{"compound": "VPt intermetallic", "space_group": "Pm-3m", "method": "rSCAN", "formation energy [eV/atom]": -0.4}
{"compound": "MgY2Li intermetallic", "space_group": "P4mm", "method": "vdW-DF", "remark": "doubtful: it includes the strain energy of another functional's geometry", "formation energy [eV/atom]": 0.0}
{"compound": "Pb2ZrTiO6", "space_group": "Pm", "method": "MACE-MPA-0 (machine-learned potential)", "remark": "doubtful: it relaxed to a cell whose proportions differ from the given one's by over 8%", "formation energy [eV/atom]": -2.5}
{"compound": "CaGa4O7", "space_group": "C2/c", "method": "DFT (LDA)", "remark": "doubtful: it includes the strain energy of another functional's geometry", "formation energy [eV/atom]": -2.3}
{"compound": "Mg2In intermetallic", "space_group": "P-62m", "method": "TPSS", "remark": "doubtful: it includes the strain energy of another functional's geometry", "formation energy [eV/atom]": -0.1}
{"compound": "Cu2SO", "space_group": "Fmmm", "method": "DFT (r2SCAN)", "formation energy [eV/atom]": -0.4}
{"compound": "MgHf2Ti intermetallic", "space_group": "P4/mmm", "method": "r²SCAN+SOC", "formation energy [eV/atom]": 0.1}
{"compound": "radium strontium bromide RaSrBr4", "space_group": "R-3m", "method": "PET-MAD-S 1.6+D3(BJ) (machine-learned potential)", "formation energy [eV/atom]": -2.6}
{"compound": "Ca2Mn2Rh2AsP3", "space_group": "C2", "method": "DFT (PBEsol)", "remark": "doubtful: it relaxed to a cell whose proportions differ from the given one's by over 8%", "formation energy [eV/atom]": -0.9}
{"compound": "AgAcPb2Se4", "space_group": "I4/mmm", "method": "DFT (PBEsol)", "formation energy [eV/atom]": -0.8}
{"compound": "palladium silver fluoride PdAg2F6", "space_group": "P-31m", "method": "vdW-DF3-opt1", "formation energy [eV/atom]": -1.3}
{"compound": "gallium scandium nitride GaScN2", "space_group": "C2/m", "method": "SevenNet-0 (machine-learned potential)", "formation energy [eV/atom]": -1.0}
{"compound": "TiRu6Rh", "space_group": "Fm-3m", "method": "revTPSS", "formation energy [eV/atom]": -0.1}
{"compound": "MoW3O12", "space_group": "P4", "method": "DFT (r2SCAN)", "formation energy [eV/atom]": -2.2}
{"compound": "AgCuAlIn3 intermetallic", "space_group": "I212121", "method": "PET-OMat-S (machine-learned potential)", "formation energy [eV/atom]": 0.0}
{"compound": "TiSiO4", "space_group": "Cmmm", "method": "RPA@r²SCAN", "formation energy [eV/atom]": -3.0}